Simulation summary

[r²SCAN] Li3Zr3Pd2PtGa3 (Imm2): average distance d_avg from Pd to the 8 nearest atoms = 2.726 Å